First-principles data

| Formula | Symmetry | System | Functional | Remark | Result |
|---|---|---|---|---|---|
| wurtzite-stannite Cu₂S₄SiZn | - | Cu 2p3/2 XPS peak | hybrid DFT (HSE06) | - | binding energy from the valence band top 929.58 eV |
| Cs₂O₃Te | P321 | - | r2SCAN+rVV10 and r2SCAN | - | largest clamped film e31f 0.47 C/m²; largest harvesting figure 2.9 GPa |
| CdSeTeZn | R3m | - | DFT (r2SCAN) | signs depend on the cell's orientation | second-harmonic coefficient (d33) -45.1 pm/V; second-harmonic coefficient (d22) 39.5 pm/V; second-harmonic coefficient (d31) 29.4 pm/V |
| AgC3O2N4H3 | P-1 | - | hybrid DFT (HSE06) | - | electronic permittivity 2.89; refractive index 1.70; birefringence 0.208; reflectance below the gap 0.067; electronic polarisability 12.2 Å³ per formula unit |
| GaO₄Sb | Cmmm | T = 600 K | DFT (r2SCAN) | - | frequency below which heat is carried (50%) 113 cm-1; frequency below which heat is carried (90%) 293 cm-1 |
| AsCdPSi | Cc | - | DFT (r2SCAN) | - | rms displacement along one axis at 298 K (Cd) 0.116 Å; rms displacement along one axis at 298 K (Si) 0.086 Å; rms displacement along one axis at 298 K (As) 0.092 Å; rms displacement along one axis at 298 K (P) 0.091 Å |
| P₄RuSi₄ | P1 | - | DFT (r2SCAN) | signs depend on the cell's orientation | Pockels coefficient (r51) 0.12 pm/V; Pockels coefficient (r13) 0.08 pm/V; Pockels coefficient (r62) 0.06 pm/V; Pockels coefficient (r43) 0.05 pm/V; Pockels coefficient (r61) 0.03 pm/V; Pockels coefficient (r31) -0.02 pm/V |
| BiO₉P₃ | P2₁/c | electrons in the conduction band | HSE06 with spin–orbit coupling | - | Seebeck coefficient at 900 K (doping 1e+18 per cm³) -773 μV/K; Seebeck coefficient at 900 K (doping 1e+19 per cm³) -574 μV/K; Seebeck coefficient at 900 K (doping 1e+20 per cm³) -376 μV/K; Seebeck coefficient at 900 K (doping 1e+21 per cm³) -176 μV/K |
| Ba₃Cr₂S₆ | R3̄c | T = 300 K | DFT (r2SCAN) | - | lattice thermal conductivity (a) 1.8 W/(m K); lattice thermal conductivity (b) 1.8 W/(m K); lattice thermal conductivity (c) 2.9 W/(m K) |
| Ba₂Cu₂S₅Zr | C2/m | - | DFT (r2SCAN) | - | vibrational free energy (50 K) 31 meV/atom; vibrational free energy (100 K) 27 meV/atom; vibrational free energy (200 K) 7 meV/atom; vibrational free energy (298 K) -23 meV/atom; vibrational free energy (600 K) -160 meV/atom; vibrational free energy (1000 K) -400 meV/atom |
| B₂BaBe₂O₆ | Fddd | - | DFT (r2SCAN) | without LO-TO splitting | highest zone-center phonon 1399 cm⁻¹ |
| AgF₁₁Sb₂ | I4/mcm | - | hybrid DFT (HSE06) | - | electronic permittivity 2.10; refractive index 1.45; birefringence 0.019; reflectance below the gap 0.034; electronic polarisability 14.0 Å³ per formula unit |
| O₂TeY₂ | Fddd | T = 600 K | DFT (r2SCAN) | - | frequency below which heat is carried in 100 nm grains (50%) 70 cm-1; frequency below which heat is carried in 100 nm grains (90%) 204 cm-1 |
| MgCd4O5 | I-4 | - | r2SCAN with spin–orbit coupling | The undoped crystal's own electrons and holes change the coefficient by 10 μV/K or more up to 10¹⁸ per cm³ at 600 K and up to 10¹⁹ at 900 K, and the second set's often at heavier doping and lower temperature too. Those values, of which some even have their sign reversed, hang on the gap, and on giving electrons and holes the same relaxation time. r2SCAN usually makes a gap too narrow. HSE06 gives these bands a gap of 1.62 eV | undoped Seebeck coefficient (a, 600 K) -462 μV/K; undoped Seebeck coefficient (a, 900 K) -304 μV/K; undoped Seebeck coefficient (c, 600 K) -452 μV/K; undoped Seebeck coefficient (c, 900 K) -296 μV/K |
| Ba₃Ga₂N₄ | Pnna | T = 300 K | DFT (r2SCAN) | - | frequency below which heat is carried in 100 nm grains (50%) 75 cm-1; frequency below which heat is carried in 100 nm grains (90%) 260 cm-1 |
| BaGe₂P₂ | P4₂mc | - | DFT (r2SCAN) | signs depend on the cell's orientation | Pockels coefficient (r33) -3.46 pm/V; Pockels coefficient (r51) -0.77 pm/V; Pockels coefficient (r13) -0.35 pm/V |
| TlBa2(OH)7 | C2/c | - | DFT (r2SCAN) | - | volume 11.9 Å³ per atom |
| AsO₇P₂ | P1 | - | hybrid DFT (HSE06) | - | electronic permittivity 2.88; refractive index 1.70; birefringence 0.066; reflectance below the gap 0.067; electronic polarisability 11.5 Å³ per formula unit |
| SnSe3 | P21/m | - | r2SCAN+rVV10 | - | rms displacement at 298 K (Sn, a) 0.122 Å; rms displacement at 298 K (Sn, b) 0.117 Å; rms displacement at 298 K (Sn, c) 0.141 Å; rms displacement at 298 K (Se, a) 0.139 Å; rms displacement at 298 K (Se, b) 0.144 Å; rms displacement at 298 K (Se, c) 0.145 Å |
| O₈RbS₂Tl | R32 | - | DFT (r2SCAN) | - | refractive indices for light polarised (across c) 1.708; refractive indices for light polarised (along c) 1.684 |
| Al4CON2 | I-42m | holes | HSE06 with spin–orbit coupling | - | Seebeck coefficient at 600 K (doping 1e+18 per cm³) 683 μV/K; Seebeck coefficient at 600 K (doping 1e+19 per cm³) 485 μV/K; Seebeck coefficient at 600 K (doping 1e+20 per cm³) 289 μV/K; Seebeck coefficient at 600 K (doping 1e+21 per cm³) 118 μV/K |
| W | Im3̄m | - | DFT (r2SCAN) | - | vibrational free energy (50 K) 30 meV/atom; vibrational free energy (100 K) 27 meV/atom; vibrational free energy (200 K) 10 meV/atom; vibrational free energy (298 K) -19 meV/atom; vibrational free energy (600 K) -149 meV/atom; vibrational free energy (1000 K) -382 meV/atom |
| WMoTe2Se2 | P-6m2 | - | r2SCAN+rVV10 | - | mean on site force constant (W) 326 N/m; mean on site force constant (Mo) 293 N/m; mean on site force constant (Te) 176 N/m; mean on site force constant (Se) 187 N/m |
| Cu₂MgSnTe₄ | I4̄2m | - | r2SCAN+rVV10 | without LO-TO splitting | highest zone-center phonon 275 cm⁻¹ |
| chalcopyrite AlCuTe₂ | - | - | DFT (r2SCAN) | - | powder d 29.4 pm/V; largest d with pump and harmonic polarised alike 40.1 pm/V; Miller ratio 0.067 pm/V |
| GaVO4 | Cmcm | - | hybrid DFT (HSE06) | - | electronic permittivity 3.92; refractive index 1.98; birefringence 0.069; reflectance below the gap 0.108; electronic polarisability 8.10 Å³ per formula unit |
| LaSSbZn | R3̄m | - | r2SCAN+rVV10 | - | rms displacement at 298 K (S, c) 0.103 Å; rms displacement at 298 K (S, perpendicular to c) 0.099 Å |
| Ag2HgSiO4 | Fmm2 | electrons | r2SCAN with spin–orbit coupling | The undoped crystal's own electrons and holes change the coefficient by 10 μV/K or more up to 10¹⁹ per cm³ at 300 K, up to 10¹⁹ at 600 K and up to 10²⁰ at 900 K, and the second set's often at heavier doping and lower temperature too. Those values hang on the gap, and on giving electrons and holes the same relaxation time. r2SCAN usually makes a gap too narrow. HSE06 gives these bands a gap of 1.09 eV | Seebeck coefficient at 600 K (doping 1e+18 per cm³) -85 μV/K; Seebeck coefficient at 600 K (doping 1e+19 per cm³) -91 μV/K; Seebeck coefficient at 600 K (doping 1e+20 per cm³) -87 μV/K |
| Ca3Al3TaSi2O14 | P321 | - | DFT (r2SCAN) | signs depend on the cell's orientation | Pockels coefficient (r11) 0.96 pm/V; Pockels coefficient (r41) -0.06 pm/V |
| geikielite (MgTiO3) | R-3 | at 300 K | DFT (r2SCAN) | - | cubic forces at classical thermal displacements percent of harmonic 14; four phonon percent of heat carrying phonons scattering 4; tunnelling percent of conductivity 5 |
| F₂OTe | P2₁ | hole carriers | HSE06 with spin–orbit coupling | - | Seebeck coefficient at 900 K (doping 1e+18 per cm³) 755 μV/K; Seebeck coefficient at 900 K (doping 1e+19 per cm³) 557 μV/K; Seebeck coefficient at 900 K (doping 1e+20 per cm³) 359 μV/K; Seebeck coefficient at 900 K (doping 1e+21 per cm³) 170 μV/K |
| Al₃InN₄ | Cm | - | DFT (r2SCAN) | - | Frohlich coupling (hole) 1.7; Frohlich coupling (electron) 0.59 |